Calculated properties

Within r2SCAN, MgLa2Y [P4mm] (ε_biax = +1.6% in the (001) plane, all other strains zero) is found to have a lowest optical phonon at the zone centre (negative if imaginary) of 62.32 cm⁻¹.
HgZn3STe3 [R3m] was studied in Stillinger-Weber (force field), where its lowest optical phonon at the zone centre (negative if imaginary) equals 35.21 cm⁻¹.
Pd3Cu5 [Cmmm] (+2.4% uniaxial strain along [001]) was studied in SevenNet-0 (machine-learned potential) (remark: doubtful: it relaxed to a cell whose proportions differ from the given one's by over 8%), where its lowest optical phonon at the zone centre (negative if imaginary) equals 56.42 cm⁻¹.
Within optB88-vdW, MgLaGa2 [P4/mmm] is found to have a lowest optical phonon at the zone centre (negative if imaginary) of 20.64 cm⁻¹.